We ran PBEsol on a 2D sheet of SnPtS4 and found that its mean distance to the closest neighbouring atom is 2.413 angstrom, its vertical height h between the lowest and highest atoms is 2.799 angstrom, its lattice parameter along the a axis is 3.593 angstrom, its b is 6.205 angstrom and its S-site bond length averaged over the 3 nearest neighbours is 2.473 angstrom.
When GeSi13 (R3m, rhombohedral) (-2% uniaxial strain along [1-100]) is calculated with MACE-MPA-0 (machine-learned potential), the volume per atom is 20 A^3/atom.
We ran PBE on VWSb2 (P-3m1, trigonal) and found that its volume per atom is 21 A^3/atom.
When Pb3Si3Sb8 (Pm) is calculated with PET-MAD-S 1.6 (machine-learned potential), the volume per atom is 33 A^3/atom.
We ran PET-OMat-S (machine-learned potential) on PbBiO2Cl (Cmcm) (+6.75% shear strain between [010] and [001]) and found that its E_strained − E_unstrained is 3.222 meV per atom and its τ is 0.801 GPa.
When Ba2TiSnO6 (P4mm) is calculated with PBE, the lattice parameter along the a axis is 5.782 angstrom, the unit-cell edge length c is 4.215 angstrom, the ρ_calc is 6.330 g/cm^3, the mean distance to the closest neighbouring atom is 2.158 angstrom, the shortest Ba–neighbor distance in the first coordination shell is 2.886 angstrom and the distance from Ba to its farthest first-shell neighbor is 2.989 angstrom.
When ScAlN2 (R-3m) (-1% biaxial strain in the (11-20) plane) is calculated with vdW-DF-cx, the m_h* (harmonic average over directions) is 0.493 m_e, the E_strained − E_unstrained is 3.355 meV per atom and the average in-plane stress (σ_xx + σ_yy)/2 (tensile > 0) is -5.545 GPa.
We ran rVV10 on WPtSe4 (P2/m, monoclinic) (at 1.5 GPa) and found that its volume per atom is 22 A^3/atom.
We ran MACE-MPA-0 (machine-learned potential) on InGaSb2 (Cm) and found that its enthalpy of formation is 0.0 eV per atom.
We ran PBE on BaAl2Si2 (Pnma) (-1.5% biaxial strain in the (001) plane) and found that its density of states within about 0.4 eV of the Fermi energy is 0.137 states/eV per atom.
When a 2D sheet of Hg2In2O5 is calculated with PBEsol, the work function Φ is 7.4 eV.
When SrHfCu10 (P6/mmm, hexagonal) is calculated with SevenNet-l3i5 (machine-learned potential), the polycrystalline shear modulus in the Voigt-Reuss-Hill approximation is 36.15 GPa, the Young's modulus E in the Hill approximation is 97.71 GPa, the elastic stiffness coefficient c11 is 152.7 GPa, the elastic stiffness coefficient c12 is 87.19 GPa, the elastic stiffness coefficient c13 is 81.94 GPa and the elastic stiffness coefficient c33 is 180.0 GPa.
When B2NP (Cmm2) (at 3 GPa) is calculated with PBE+D3(BJ), the volume per atom is 12 A^3/atom.
When BScN2 (P-4m2, tetragonal) is calculated with PBEsol, the enthalpy of formation is -0.8 eV per atom.
We ran PBE on cubic Laves phase LuAl2 and found that its density of states within about 0.2 eV of the Fermi energy is 0.584 states/eV per atom, its polycrystalline shear modulus in the Voigt-Reuss-Hill approximation is 62.12 GPa, its Young's modulus E in the Hill approximation is 149.5 GPa, its elastic stiffness coefficient c11 is 180.2 GPa, its elastic stiffness coefficient c12 is 35.76 GPa and its elastic stiffness coefficient c44 is 56.17 GPa.
When tetragonal AgI (P4/nmm, tetragonal) (+1.5% biaxial strain in the (001) plane) is calculated with GFN1-xTB (tight binding) (remark: doubtful: it relaxed to a cell whose proportions differ from the given one's by over 8%), the calculated energy band gap is 2.8 eV. In experiments on unstrained AgI (wurtzite, P63mc), the band gap is 2.8 eV (300 K).
We ran r2SCAN on ordered Ge0.75Si1.25C (Pm, monoclinic) (+1.2% biaxial strain in the (100) plane) and found that its lattice parameter along the a axis is 4.822 angstrom, its b is 3.036 angstrom, its unit-cell edge length c is 11.31 angstrom, its ρ_calc is 4.076 g/cm^3, its mean distance to the closest neighbouring atom is 1.942 angstrom and its shortest Si–neighbor distance in the first coordination shell is 1.848 angstrom.
When AuCo3Sn4 (C2/m) is calculated with PBEsol, the ρ_calc is 9.962 g/cm^3, the mean distance to the closest neighbouring atom is 2.549 angstrom, the lattice parameter along the a axis is 12.48 angstrom, the b is 3.949 angstrom, the unit-cell edge length c is 6.821 angstrom and the conventional-cell β is 122.7 °.
When LaH3 (Fm-3m, cubic) (-1% uniaxial strain along [110]) is calculated with MACE-MPA-0 (machine-learned potential) (remark: without LO-TO splitting), the highest optical phonon frequency at Γ is 965 cm⁻¹.
When SrPbZr2O6 (Pmm2, orthorhombic) (at 2.5 GPa) is calculated with PBEsol, the calculated energy band gap is 3.3 eV.
When Sc3Co2Si3 (Cmcm, orthorhombic) (at 2.5 GPa) is calculated with PBEsol, the distance from Si to its farthest first-shell neighbor is 2.993 angstrom and the volumetric change is -1.739 %.
We ran PBE on RuIrNi2Al4 (R-3m, rhombohedral) and found that its density of states within about 0.2 eV of the Fermi energy is 0.547 states/eV per atom.
When ordered PbTi0.5Zr0.5O3 (P4/mmm, tetragonal) is calculated with MACE-MPA-0 (machine-learned potential), the volume per atom is 14 A^3/atom.
When K2Co2ZrO6 (C2/m, monoclinic) is calculated with PBE+U, the volume per atom is 16 A^3/atom.
We ran LDA on CaCu5-type LaNi5 (P6/mmm) (+0.5% biaxial strain in the (0001) plane) and found that its density of states within about 0.2 eV of the Fermi energy is 1.019 states/eV per atom, its spin polarization near E_F is -21.82 %, its maximum atom-resolved spin moment is 0.277 Bohr magnetons, its E_strained − E_unstrained is 0.688 meV per atom and its average in-plane stress (σ_xx + σ_yy)/2 (tensile > 0) is 1.398 GPa.
When Sr2TiNbO6 (P4/mmm) (-3% biaxial strain in the (001) plane, other dimensions held) is calculated with vdW-DF-cx, the density of states within about 0.2 eV of the Fermi energy is 0.184 states/eV per atom.
When zinc-blende BP (F-43m) is calculated with r2SCAN+rVV10, the m_h* (harmonic average over directions) is 0.264 m_e.
We ran HSE06@PBE on Ba2PTaO6 (Fm-3m, cubic) and found that its calculated smallest direct gap is 3.091 eV.
We ran LDA on HfNiGe2Si2 (F222, orthorhombic) and found that its volume per atom is 15 A^3/atom.
When ordered MoSSe0.75Te0.25 (P3m1, trigonal) (+2.25% biaxial strain in the (0001) plane, other dimensions held) is calculated with GFN1-xTB (tight binding) (remark: doubtful: it relaxed to a cell whose proportions differ from the given one's by over 8%), the E_strained − E_unstrained is 9.419 meV per atom and the average in-plane stress (σ_xx + σ_yy)/2 (tensile > 0) is 3.368 GPa.
When CsMnOF3 (Pbam) is calculated with PBE+U, the maximum atom-resolved spin moment is 3.800 Bohr magnetons.
When BaSrIrO4 (I4mm, tetragonal) is calculated with LDA (remark: doubtful), the net spin moment is 0.0 μB/atom.